Simulation summary

compound  theory  remark  Hf 4f7/2 core-electron binding energy (CEBE) in the slab interior at ~7 Å depth, referred to vacuum and anchored to one measured line [eV]
amorphous HfO2 with 6.7 F per nm²  PBEsol ΔSCF on r²SCAN+rVV10 geometries  its lab check passed, but had no case like this; one small patch, and a learned potential made the glass; the surface is metastable, as it has a lower form; its calibration, in a metal, may not carry over  21.55